We ran r2SCAN+U on NiCoO₂ in R3̄m and found that its atomic volume is 9.4 Å³/atom.